Computed values

SnHfSr2O6 in No. 14 by r²SCAN -> cell length a 5.743 Å, lattice parameter b 5.763 Å, lattice parameter c 9.946 Å
Nb3S4 in No. 176, gallium-on-niobium substitution, 1 in 12 by r²SCAN -> cell length a 9.624 Å, lattice parameter c 3.433 Å, average distance from the impurity site to the 8 nearest atoms 2.718 Å, change in cell volume per atom 1.833 %
Pb3SnSe4 in C2/m by r²SCAN -> cell length a 14.40 Å, lattice parameter b 4.341 Å, lattice parameter c 7.522 Å, D_calc 7.577 g/cm³, mean NN distance 3.046 Å, angle β between the conventional lattice vectors a and c 100.0 degrees
Al5GaN4P2 in No. 8 by r²SCAN -> cell length a 17.70 Å, lattice parameter b 3.357 Å, lattice parameter c 5.398 Å
Al2CuY in No. 12, tantalum-on-yttrium substitution (20-fold site), 1 in 9 by r²SCAN -> cell length a 9.394 Å, lattice parameter b 5.423 Å, lattice parameter c 8.844 Å, average distance from the impurity site to the 20 nearest atoms 3.228 Å, change in cell volume per atom -1.920 %
rhombohedral double perovskite TaBiBa2O6, strontium-on-tantalum substitution, 1 in 4 by r²SCAN -> cell length a 6.118 Å, lattice parameter c 14.84 Å, average distance from the impurity site to the 6 nearest atoms 2.335 Å, change in cell volume per atom 1.641 %
Ni4Au in C2/m by r²SCAN -> cell length a 4.325 Å, lattice parameter b 13.32 Å, lattice parameter c 2.626 Å, D_calc 11.93 g/cm³, mean NN distance 2.438 Å, mean Au–neighbor distance (12 nearest neighbors) 2.663 Å
Mg2HgSe3 in Cc, Tl substituting for Hg, 1 in 6 by r²SCAN -> cell length a 7.399 Å, lattice parameter b 12.82 Å, lattice parameter c 7.423 Å, average distance from the impurity site to the 4 nearest atoms 2.846 Å, change in cell volume per atom 1.298 %